## Gd2Cu3Ga5 [Ibam]
PBE+U results
mean atomic volume: 17.9 A^3/atom

## nickelous oxide (NiO), 2D sheet, biaxial strain ε∥ = -1.5%
LDA results
net magnetization: 0.00 Bohr magnetons per atom

## NbPtSe4 (niobium platinum selenide) [P2/m]
r2SCAN+rVV10 results
density ρ: 7.387 g/cc
average nearest-neighbor distance: 2.546 Å
lattice constant a: 5.941 Å
b-axis lattice constant: 3.643 Å
lattice constant c: 6.271 Å
∠(a, c) of the conventional cell: 90.53 °

## antiperovskite Sc3AlC [Pm-3m]
GGA-PBE results
density ρ: 3.143 g/cc
average nearest-neighbor distance: 2.443 Å
lattice constant a: 4.512 Å
mean bond length between the Sc site and its 2 nearest neighbours: 2.256 Å
experiment: a = 4.48 Å (perovskite)

## CoAlCu2 intermetallic [P4mm]
EAM (force field) results
remark: doubtful: it relaxed to a cell whose proportions differ from the given one's by over 8%
C44: 74.11 GPa
VRH Poisson's ratio: 0.365

## Cu2AlGaO4 [P-3m1]
GGA-PBEsol results
polycrystalline shear modulus in the Voigt-Reuss-Hill approximation: 70.62 GPa
isotropic Young's modulus in the Voigt–Reuss–Hill (VRH) scheme: 186.6 GPa
C11: 267.9 GPa
C12: 82.57 GPa
C13: 102.5 GPa

## AgCu3O2 (silver copper oxide) [R-3m]
MACE-MPA-0+D3(BJ) (machine-learned potential) results
C44: 1.15 GPa
VRH Poisson's ratio: 0.470
polycrystalline P-wave velocity: 3.869 km s⁻¹
transverse sound velocity vt of the polycrystalline aggregate: 0.915 km s⁻¹
Debye temperature from elastic wave velocities: 129.3 K

## rock salt lithium bromide [Fm-3m], under 1.5 GPa pressure
PBE+D3(BJ) results
remark: doubtful
hole effective mass (harmonic mean over directions): 0.957 m_0

## NaCuRe2O8 (sodium copper rhenium oxide) [I-4]
SevenNet-l3i5 (machine-learned potential) results
heat of formation: -1.47 eV/atom

## HgAlO2 (mercury aluminum oxide) [R-3m]
GGA-PBEsol results
mean atomic volume: 11.6 A^3/atom

## Au3Cu3Sn2 intermetallic [Amm2], +2.25% [001]/[100] shear strain
PET-OMat-S (machine-learned potential) results
remark: doubtful: it relaxed to a cell whose proportions differ from the given one's by over 8%
strain energy: 0.960 meV atom⁻¹
σ_shear: 0.781 GPa

## La4InSnSi4 (lanthanum indium tin silicide) [P4/m]
r²SCAN results
density of states within about 0.2 eV of the Fermi energy: 0.433 states/eV per atom

## ordered PbSn0.5Ge0.5F4 [P4mm]
rVV10 results
hole effective mass (harmonic mean over directions): 3.412 m_0

## TiO2 [P42/nmc]
GGA-PBE results
remark: without LO-TO splitting
top zone-centre optical mode: 633 cm⁻¹
experiment: TiO2 (rutile, P42/mnm): highest zone-centre phonon = 826 cm⁻¹ (Raman-active B2g mode)

## Mn5FeSn2 [Amm2]
GGA-PBEsol results
density of states within about 0.2 eV of the Fermi energy: 0.801 states/eV per atom
degree of spin polarisation around EF: 19.91 %
maximum spin magnetic moment on a single atom: 1.615 Bohr magnetons

## Ga2Al2GeO8 [C2/m], +1% uniaxial deformation along [010]
r2SCAN+rVV10 results
calculated band gap: 3.60 eV

## ε-iron monosilicide, biaxial ε∥ = +1%, (111) plane
GGA-PBEsol results
mean atomic volume: 11.0 A^3/atom

## Na4ZrCO6 [C2], biaxial ε∥ = +1.5%, (010) plane
PET-OMat-S (machine-learned potential) results
mean atomic volume: 14.9 A^3/atom

## Bi5SbTe9, 2D sheet, biaxial strain ε∥ = +0.5%
GGA-PBEsol results
CBM depth below vacuum: 4.51 eV

## Sb2POBr [P4/nmm]
GGA-PBEsol results
density of states within about 0.2 eV of the Fermi energy: 0.180 states/eV per atom

## Bi2TiAlO6 [Fm-3m], at 6 GPa
GGA-PBE results
calculated band gap: 0.00 eV

## Y3In5N8 (yttrium indium nitride) [Cmm2], at the lattice parameters of Y3Sc5N8
PW91 results
calculated band gap: 1.62 eV

## Ba2PbZr3O9 (barium lead zirconium oxide) [P4/mmm], under 7.5 GPa pressure
GGA-PBEsol results
mean atomic volume: 13.9 A^3/atom

## CaCu5-type YCu5 [P6/mmm], biaxial ε∥ = -1.5%, (0001) plane
optB88-vdW results
remark: doubtful: the average over energy may be far from the value at the Fermi level itself, and can even change the other way
density of states within about 0.2 eV of the Fermi energy: 0.502 states/eV per atom